Q: What does GGA-PBEsol give for ordered Ge0.5Si3.5C (No. 160)?
A: The formation enthalpy is 0.3 eV atom⁻¹.

Q: What does SevenNet-l3i5 (machine-learned potential) give for RbScSSe (No. 160)?
A: The formation enthalpy is -1.7 eV atom⁻¹.